DFT results

amorphous Se0.61Sb0.25As0.14 by r2SCAN+rVV10 (remark: a learned potential made the glass) -> harmonic vibrational heat capacity per unit mass at 100 K 0.209 kJ/(kg K), harmonic vibrational heat capacity per unit mass at 150 K 0.242 kJ/(kg K), harmonic vibrational heat capacity per unit mass at 200 K 0.257 kJ/(kg K), harmonic vibrational heat capacity per unit mass at 250 K 0.264 kJ/(kg K), harmonic vibrational heat capacity per unit mass at 300 K 0.269 kJ/(kg K), harmonic vibrational heat capacity per unit mass at 400 K 0.274 kJ/(kg K)
amorphous Si47N43O10 at 2.877 g/cm³ by r2SCAN+rVV10 (remark: a learned potential made the glass; this method failed its lab check; its conductivities tend to be low) -> Allen-Feldman thermal conductivity at 600 K 1.48 W/mK